DFT results

A neutral Ti antisite on the Nb site in TiNbO4 (space group P-421m, #113) (24-atom cell) was studied in PBE, where its average outward relaxation of the first-neighbor shell around the defect equals -0.011 Å and its largest displacement magnitude among host-lattice atoms equals 0.078 Å.

Within SevenNet-l3i5 (machine-learned potential), a neutral Se-on-S antisite (site 1 of 2) in Cd5ZnS2Se4 (space group P3m1) (36-atom cell, from the pure elements) is found to have an E_f of 0.04 eV.

The (001) facet of tetragonal scheelite BVO (5.8 Å film) was studied in optB86b-vdW, where its ionization potential equals 7.42 eV.

The (010) surface of In3PAsSb (space group Cm) (4.4 Å film) was studied in PBEsol, where its calculated minimum direct band gap equals 1.525 eV.